rutile TiO2, Mo_Ti, charge +1, spin 1/2, about Cs symmetry, nucleus: Mo with 6 O at 1.79 to 2.09 Å, part of the defect and with the most spin / DFT-HSE06 (remark: transition-metal guests' couplings missed their lab check; its structure isn't quite that of the measured centre; the orbital term is left out, and may be large) / ⁹⁵Mo Fermi-contact hyperfine constant 74.5 MHz / molybdenum-95 axial hyperfine coupling b (A∥ = a + 2b) 34.1 MHz
HfZrO4 (P21), K_Hf, alloy with an ordered atomic arrangement / DFT-HSE06 (remark: a charge may not be stable; a further charge may be stable) / maximum stable charge state, q_max 2 e
OH-terminated amorphous SiO2 (4.1 OH nm⁻²), reaction O-SiMe2Cl* + H2O → O-SiMe2(OH)* + HCl (co-reactant's ligand exchange; following O-H* + SiMe2Cl2 → O-SiMe2Cl* + HCl; the grafted Si is bonded to one O of the surface), cell area 1.45 nm² / RPBE//r2SCAN+rVV10 (remark: not checked against measurements; one patch of a glass that a learned potential made) / pre-reaction adsorption energy (negative = energetically favorable) -0.25 eV / E(separated products) − E(separated reactants) -0.07 eV / ΔE from infinitely separated reactants to infinitely separated products for the best of the sites tested -0.12 eV / energy of the adsorbed products relative to the separated reactants, prior to desorption -0.17 eV / ΔE_des (gaseous product) 0.10 eV
splitting of N2H4* into 2 NH2* on the molybdenum (110) facet bearing an acetylacetonate (acac) adlayer of 2.3 ligands per nm², 1.75 nm² cell, acac: acetylacetonate / r2SCAN+rVV10//rev-vdW-DF2 (remark: the same calculation in rev-vdW-DF2 missed its lab check on clean surfaces' barriers; the layer has a lower arrangement that the search missed; the clean surface's cell may differ in width) / ΔEa,app (covered − clean), with gas-phase reference states 0.16 eV
EtOH adsorbed on Ge(111), with one Cl on each top Ge atom, adsorbed as the whole molecule, 0.80 per square nanometre / rev-vdW-DF2//r2SCAN+rVV10 (remark: not checked against measurements) / energy of adsorption, negative when adsorption is favorable -0.22 eV
cubic C (Fd-3m), Be_C-N_C associate, net charge +1, S = 1 spin state, roughly trigonal (C_3v) / PBEsol on HSE06 geometries (remark: such values missed their lab check; not corrected for spin contamination) / ZFS parameter D (spin-spin only) 1509 MHz / absolute value of the rhombic ZFS parameter E (spin-spin part) 0.00 MHz
Hf on Si's site near the interface of Hf0.5Zr0.5O2/SiO2 on Si(001), 0.1 Å into the amorphous Hf0.5Zr0.5O2 from interface 2, the first interface of SiO2 with Hf0.5Zr0.5O2, at a site bonded to 4 O, Fermi level at the VBM of Si, against hcp Hf and Si / DFT-HSE06 (remark: one site in one model; not converged with the cell's size; a hybrid's energy for a metal is a doubtful reference; not checked against measurements) / formation energy for a defect charge of 0 -1.91 eV / formation energy for a defect charge of -1 0.34 eV
dissociation of adsorbed Ti(CH3)Cl3 into adsorbed Ti(CH3)Cl2 and Cl on Si/Ti-terminated C54 TiSi2(131) (a < b < c setting) / RPBE//rev-vdW-DF2 (remark: the barrier may be too low, as DFT didn't follow the whole path; it probably has a faster way to split) / barrier height from the adsorbed reactant to the transition state 0.13 eV / apparent activation energy relative to the gas-phase reactant -1.35 eV
the aqueous cleavage of the Si-Si bond of Si(NH2)3-SiH3 (a cluster model of silicon-rich nitride) by OH⁻, 3 further explicit waters, etchant at 1 mol/L, associative path / PBE0-D3(BJ)/SMD//B3LYP-D4 (remark: this method missed its lab check) / Gibbs free energy of the reactant complex relative to the separated reactants at 25 °C 28.8 kJ/mol / activation free energy from the separated reactants to the first transition state (Si–O bond formation) at 25 °C 61.8 kJ/mol / free energy of intermediate 1 (adduct) at 25 °C with respect to the separated reactants 26.2 kJ/mol / Gibbs free energy of TS2 (Si–Si bond cleavage) relative to the separated reactants at 25 °C 32.1 kJ/mol / Gibbs free energy change at 25 °C from the separated reactants to the second intermediate, with the bond broken and a new group bonded to the central atom -13.5 kJ/mol / TS3 free energy referenced to the free reactants (H transfer, 25 °C) -7.3 kJ/mol
4H-SiC(0001), with one OH on each top Si atom, band of the O-H stretch of hydrogen-bonded OH bonded to Si (7 modes per cell) at the reacting site before the step O-H* + Hf(NMe2)4 → O-Hf(NMe2)3* + HNMe2, 1.0 nm² cell / rev-vdW-DF2 (remark: an idealized termination) / intensity-weighted mean harmonic frequency 3494 cm-1
amorphous In-Ga-Zn oxide (In:Ga:Zn = 10:1:1), random atom, defect-free / LAK ΔSCF on r2SCAN geometries (remark: not checked against measurements; a learned potential made the glass) / average In 3d chemical shift from the mean indium binding energy in the defect-free film (14 sites) 0.05 eV / In 3d chemical shift with respect to the average In 3d binding energy in the defect-free film, lowest of 14 sites -0.27 eV / In 3d BE shift vs. the defect-free film's In mean (highest of 14 sites) 0.32 eV / 1σ scatter in ΔEB(In 3d) over 14 sites 0.17 eV / mean In 3d core-level binding-energy shift over the 6 sites bonded to 5 O (relative to the In mean in the defect-free film) 0.11 eV / mean In 3d core-level binding-energy shift over the 8 sites bonded to 6 O (relative to the In mean in the defect-free film) 0.02 eV
intermediate of the gas-phase protolysis Ru(CH2CHCH2)2(cod) + HCl → Ru(CH2CHCH2)(cod)Cl + CH3CHCH2, singlet, whose only reacting bonds are the old Ru-C and the new H-C; cod: 1,5-cyclooctadiene / r2SCAN-D4//ωB97X-D3(BJ) (remark: not checked against measurements) / enthalpy at 298 K with respect to the infinitely separated reactants 60.8 kJ/mol
gaseous GaMe(OH2), name: aqua(methyl)gallium / binary-encounter-Bethe (BEB) theory on G0W0 levels//ωB97X-D3(BJ) (remark: this method missed its lab check) / total electron ionization (EI) cross-section maximum 9.96 Å²
cubic Ni3Al (Pm-3m), L1₂ structure, shear on (111) along [-1-12], all other stresses relaxed / DFT-PBEsol (remark: past the first instability in PBEsol) / strain perpendicular to the slip plane at a shear strain of 17.5% 2.1 % / strain perpendicular to the slip plane at a shear strain of 21% 3.2 % / strain perpendicular to the slip plane at a shear strain of 24.5% 4.4 % / strain perpendicular to the slip plane at a shear strain of 28% 5.8 % / strain perpendicular to the slip plane at a shear strain of 31.5% 7.3 % / strain perpendicular to the slip plane at a shear strain of 35% 8.7 %
zinc-blende InP (F-43m), Pd on In's site, net spin 3 μB at charge 0 and 2 μB at charge -1 / DD-r2SCAN + one-dimensional multiphonon theory with HSE06 coupling (remark: the spin is unsure; other routes probably dominate; such values missed their lab check badly, and real capture can be far faster) / direct multiphonon hole capture cross-section at 300 K, charge state -1 1.3e-20 cm²
the gas-phase protolysis MoCl3I + HI → MoCl2I2 + HCl / CCSD(T)//ωB97X-D3(BJ) (remark: the same calculation in ωB97M-V missed its lab check on transition metals' reaction enthalpies) / ΔrH(298 K) -15.7 kJ/mol
Ti substituting for Mo at the coincidence interface of tetragonal MoSi2(110) with Ta-terminated WC-type TaN(0001), one solute atom per 0.71 nm², matched at 4:9 surface cells, rotated by 0.1°, TaN strained by 2.8% and 2.5% / DFT-PBEsol (remark: not checked against measurements; an idealized interface, with no sites tried inside the TaN) / E_seg,min (from a substitutional site in bulk MoSi2, negative if bound) -0.41 eV
Nb substituting for Ru in amorphous Ru50Ta50, mean of the per-site values / PBEsol on r2SCAN geometries (remark: not checked against measurements; a learned potential made the glass; only 1 site gave a value; sites were chosen for an easy hop of the host's atom) / energy gained on bringing a Ru vacancy from far away to a neighbouring site 0.01 eV
wurtzite ZnO, Ag_Zn, q = -1, defect density 1×10²⁰ cm⁻³, without phonon-carrier scattering, orientational average / PBEsol (partly with r2SCAN force constants) + T-matrix and Boltzmann transport (remark: the same calculation in r2SCAN missed its lab check on dopants that give free carriers; the defect's scattering is probably a little low; rough, as an atom is too loosely held to be harmonic) / kL (T = 300 K, boundary scattering length 20 nm) 8.42 W/m·K / kL (T = 300 K, boundary scattering length 100 nm) 14.5 W/m·K / kL (T = 300 K, boundary scattering length 1000 nm) 20.2 W/m·K
theta-Al2O3, He_i, lowest-energy state along the hop path / DFT-HSE06 (remark: not checked against measurements) / relaxation volume of the defect with charge 0 4.5 Å3
Ni3Si (Pm-3m), Br trapped at a vacancy of Ni, Br next to 11 Ni and 1 Si, one Si atom moved from its own site to a site of Ni / PBEsol on rescaled r2SCAN geometries (remark: not checked against measurements; the small cell strains the interstitial, raising its energy) / interstitial Br–vacancy binding energy without zero-point correction (positive = attractive) 4.68 eV / zero-point-corrected vacancy binding energy E_bind of interstitial Br (ZPE from r2SCAN, positive when binding is favorable) 4.69 eV
H interstitial near where pseudomorphic In0.5Ga0.5As meets the (001) face of InP, 3.1 Å into the In0.5Ga0.5As layer from interface 1, coordination 1 As (q = +1) and 1 Ga (q = -1) / DFT-HSE06 (remark: one site in one model) / total spin magnetization in charge state -1 0.00 μB / closest-neighbor bond length of the H atom, to Ga, charge state -1 1.647 Å / IAO partial charge on H (charge state -1) -0.18 e
OH-terminated amorphous Ta2O5 (4.7 OH nm⁻²), etch step *Ta + *OH + HF(g) → *Ta-F + H2O(g) (HF turning OH into H2O), before the step the site Ta has bonds to O of 1.90, 1.90, 1.90, 2.04, 2.09 and 2.10 Å, 1.27 nm² slab cell / HSE06-D3(BJ)//r2SCAN+rVV10 (remark: one patch of a glass that a learned potential made; the saddle covers only a later part of the step; the surface is metastable, as it has a lower form) / theoretical Eg of the thin slab at the TS, surface states included 4.78 eV
Nb_Zn-doped MgZnO2 (Pmc2_1, 3.12% of Zn sites, 6.6×10^20 cm^-3), ordered alloy, periodically repeated neutral dopants, lattice constants fixed at the undoped r2SCAN values, no SOC / TASK on r2SCAN geometries (remark: not checked against measurements) / fraction of the conduction band edge state on niobium 1.3 % / exchange splitting of the conduction band minimum (minority minus majority spin) 0.051 eV
wurtzite AlN, Sc_Al-Ti_Al associate, charge 0, spin 1/2, about Cs symmetry, nucleus: Al with 4 N at 1.88 to 1.91 Å, 3.02 Å from the atom with the most spin / DD-PBE0 on HSE06 geometries (remark: the sign means little, as η is near 1) / ²⁷Al quadrupolar coupling constant -2.15 MHz
Hf0.5Zr0.5O2:Si (polar orthorhombic, Pca2_1) with Si on 3.12% of cation sites and 3.12% of O sites vacant, the vacancies uncompensated, fully relaxed at zero stress, one Zr16Hf15SiO62 special quasirandom structure, uniform switching path that exchanges the polar and spacer layers / r2SCAN+rVV10 (remark: not checked against measurements) / E_reversed − E_initial (dopants fixed in place) 20.7 meV per formula unit / spontaneous polarization Ps (half the switched charge along c) 52.4 μC/cm²
single Ta adatom on the Nb(100) surface / RPBE (remark: the same calculation in r2SCAN+rVV10 missed its lab check on barriers) / lowest hopping diffusion barrier 0.925 eV
Si3N4(0001) (β phase, NH2: 6.0 nm⁻², NH: 6.0 nm⁻²), C atom (in a molecule with no bond to the surface; bonded to 2 O and C) of intact adsorbed tBuCOOH, surface coverage 0.67 nm⁻² / r2SCAN+rVV10 / shortest C–O bond length 1.22 Å / maximum C–O bond length 1.32 Å / carbon–carbon bond length 1.53 Å / height relative to the topmost heavy atom of the surface before adsorption 2.5 Å
diffusion of the pair of substitutional Ge and a vacancy on Al sites along the coincidence interface of Al3Sc(111) with O-terminated α-quartz SiO2(0001), 3:4 coincidence cell, rotation angle 30°, SiO2 strained by 1.7% and 1.7% / RPBE (remark: the same calculation in r2SCAN missed its lab check; an idealized interface; a lower structure may exist) / migration activation energy Ea,m parallel to [10-1] 2.37 eV / migration activation energy Ea,m parallel to [-12-1] 2.37 eV / minimum migration barrier over directions, relative to the bulk value 1.32 eV / migration barrier in the easiest direction minus the bulk's, plus the segregation energy -0.85 eV
alpha-GaN, Cd_Ga-F_N associate, charge -1, atom: Cd with 3 N at 2.17 to 2.26 Å and 1 F at 2.24 Å, part of the defect / HSE06 ΔSCF on r2SCAN geometries (remark: such values missed their lab check, which had only other elements) / Cd 3d binding energy minus that of cadmium substituting for gallium in charge state -1 0.19 eV
gas-phase addition MoO2Cl2 + SiH3N(CH3)2 → MoO(N(CH3)2)(SiH3O)Cl2 / ωB97M-V//ωB97X-D3(BJ) (remark: not checked against measurements) / activation enthalpy at 298 K relative to the separated reactants on the singlet surface 12.0 kJ/mol
zinc-blende ZnS(110) at 1 ML H2S (one per top Zn), a third of it split into SH and H, O atom (bonded to Mo; accepting an H bond from S; one of 2 alike) of intact adsorbed MoO2Cl2, surface coverage 0.82 nm⁻² / PBEsol ΔSCF on r2SCAN+rVV10 geometries (remark: its lab check passed, but had no case like this; the surface is metastable, as it has a lower form; less sure, as electrons probably drifted into a level that the hole pulls down) / binding energy Eb of the oxygen 1s level with respect to the vacuum level of the surface without adsorbates (calibrated to one measured line) 535.90 eV